Computed values

Formula	Symmetry	Case	Functional	Remark	Result
alpha-quartz SiO2	P3221	Zr on Si's site next to interstitial O, charge -1, spin 1/2, about C1 symmetry, nucleus: Zr with 5 O at 1.95 to 2.06 Å, part of the defect, 2.06 Å from the atom with the most spin	HSE06	the isotropic part is numerically unsure by about 3 MHz; the isotropic part lacks core polarization	principal ⁹¹Zr hyperfine value (smallest in size) 23.0 MHz; principal ⁹¹Zr hyperfine value (middle in size) 23.9 MHz; principal ⁹¹Zr hyperfine value (largest in size) 26.2 MHz
amorphous In-Ga oxide (In:Ga = 1:5)	-	O atom (bonded to 3 Ga at 1.86 to 1.88 Å) (the 3rd highest in coupling of 3 such), defect-free, quenched sample 4	r2SCAN with semicore states	such values missed their lab check; a learned potential made the glass	quadrupole coupling C_Q of ¹⁷O 5.41 MHz
EtSH adsorbed on AlN(10-10), with one NH2 on each top Al and one H on each top N	-	coverage 1.08 per nm², intact	RPBE-D3//r2SCAN+rVV10	not checked against measurements	adsorption energy (negative if bound) -0.47 eV
monoclinic HfO2	P21/c	Nb on Hf's site next to Si on Hf's site, net spin 2 μB at charge -1 and 1 μB at charge -2, in a metastable form at charge -2	DD-r2SCAN	-	mass-weighted displacement ΔQ between the charge states (-1/-2) 2.54 amu^½ Å; largest displacement of an atom between the charge states (-1/-2) 0.14 Å
orthorhombic YF3	-	Si-for-F substitution, on the 4c site with 3 Y + 8 F neighbours at a mean 2.63 Å	r2SCAN	this charge state isn't settled	distance from the Si atom to its nearest neighbour, F (charge 0) 2.00 Å; displacement of the Si atom from the lattice site (charge 0) 0.53 Å; distance from the Si atom to its nearest neighbour, Y (charge -1) 2.58 Å; displacement of the Si atom from the lattice site (charge -1) 0.24 Å; distance from the Si atom to its nearest neighbour, Y (charge -2) 2.66 Å; displacement of the Si atom from the lattice site (charge -2) 1.06 Å
fluorinated α-Al2O3(0001) with 15.3 F/nm²	-	ligand transfer F* + TiCl4 → Cl* + TiFCl3, which hands Cl to a top Al atom (originally bonded to 3 O and 3 F; already with 2 Cl in place of as many F), 1.37 nm² cell	RPBE//r2SCAN+rVV10	r2SCAN+rVV10 missed its lab check on barriers; a higher saddle may lie on the way; a lower path may exist; a surface atom is also pulled from its site; the product has a lower form; the saddle may be that of another motion	overall barrier (largest rise from any state to a later one, desorption included) 1.53 eV
cubic Y2O3	Ia-3	Ni-for-Y substitution, on the Y site with 6 O neighbours at a mean 2.28 Å, net spin 2 μB at charge -1 and 1 μB at charge -2, in a metastable form at charge -2	r2SCAN	such energies were too low in their lab check	vertical photoionization energy (electron release from charge -2) 2.55 eV
Ge-I	-	substitutional C atom next to a substitutional N atom, at the measured lattice, charge 0, C3v symmetry, atom: the defect's C, with 3 Ge as neighbours	r2SCAN	the cell may be too small	single-atom (Einstein) wavenumber (stiffest axis, with all other atoms held) 602 cm-1; single-atom (Einstein) wavenumber (middle axis, with all other atoms held) 601 cm-1; single-atom (Einstein) wavenumber (softest axis, with all other atoms held) 306 cm-1
SiI2CH3* → SiICH3* + I* on the Mo/Si-terminated (110) surface of tetragonal MoSi2	-	-	rev-vdW-DF2	this method missed its lab check; further bonds break past the saddle; the top lies below the separated reactants or products	activation barrier from the adsorbed reactant 0.12 eV
monoclinic ZrO2	P21/c	W on Zr's site, charge 0, spin 1, about C1 symmetry, nucleus: Zr with 7 O at 2.05 to 2.28 Å, 3.44 Å from the atom with the most spin	DD-PBE0 on HSE06 geometries	hardly checked against measurements for such a metal; the isotropic part lacks core polarization	axial ⁹¹Zr hyperfine coupling b (A∥ = a + 2b) -0.38 MHz
clean TiC(100) surface	-	ordered monolayer of the thiol C8H18S (R-SH → RS* + ½ H2, R = octyl), 5.36 molecules per nm², 1 per cell	BEEF-vdW on rev-vdW-DF2 geometries	not checked against measurements	reaction energy per molecule (from the uncoated surface and the gas, negative if favourable) -0.73 eV; work function of the uncoated surface 4.64 eV
dimer-reconstructed Si0.5Ge0.5(100) bearing OH on Si and H on Ge in all dimers, in an alternating left-right pattern along the row	-	F atom (in F4S, which has no bond to the surface; bonded to S; accepting an H bond from O; one of 2 alike) of reacted SF6 (split into F4S (with no bond to the surface) and 2 × F (on Si)), coverage 0.82 per nm²	HSE06 ΔSCF on r2SCAN+rVV10 geometries	not checked against measurements; one random arrangement of the alloy; other products may be lower; less sure, as electrons probably drifted into a level that the hole pulls down	core-level F 1s binding-energy shift (relative to F bonded to S in gaseous SF6) -4.94 eV